Calculated properties

When AgHoTe2 in No. 141 is calculated with DFT-r2SCAN, the net magnetic moment μ is 0.96 Bohr magnetons per atom. We ran PBE0@PBE on a nanosheet of InBi2SbSe6 (remark: doubtful) and found that its E_vac − E_VBM is 6.42 eV. When cubic Laves phase Pt2La is calculated with PET-MAD-S 1.6 (machine-learned potential), the bulk modulus K is 128 GPa. When Td-tantalum iridium telluride (+2% biaxial strain in the (001) plane) is calculated with MACE-MPA-0+D3(BJ) (machine-learned potential), the atomic volume is 26.3 A^3/atom. We ran MACE-MPA-0 (machine-learned potential) on Al2B3N2P3 in No. 8 (+1.5% uniaxial strain along [010]) and found that its atomic volume is 12.4 A^3/atom. We ran WC on ZnBa2H6 in No. 139 (remark: doubtful: it includes the strain energy of another functional's geometry) and found that its ΔE_f is -0.43 eV per atom. We ran DFT-PBE on NbTi4N5 in No. 71 and found that its calculated energy band gap is 0.00 eV. As measured, Ir (fcc, Fm-3m) has a density of 22.5 g/cm³ (293 K). When hcp Ir in P63/mmc is calculated with DFT-PBE, the calculated density is 21.89 g/cm³, the mean NN distance is 2.737 angstrom, the cell parameter a is 2.747 angstrom, the c is 4.462 angstrom and the smallest separation between any iridium atom and another atom is 2.737 angstrom. We ran DFT-PBEsol on AlAg2YH8 in No. 82 and found that its cell parameter a is 4.782 angstrom, its c is 10.31 angstrom, its calculated density is 4.783 g/cm³ and its mean NN distance is 1.800 angstrom. When Hf2Ti3C2N3 in No. 8 (-4.5% biaxial strain in the (010) plane) is calculated with DFT-PBE, the D(E) averaged from about 0.2 eV below to about 0.2 eV above E_F is 0.304 states/eV per atom. When K3RbF4 in Cmmm is calculated with DFT-PBE, the ΔE_f is -2.69 eV per atom. We ran SevenNet-l3i5 (machine-learned potential) on TlPbBr3 in Pm-3m and found that its bulk modulus K is 19 GPa.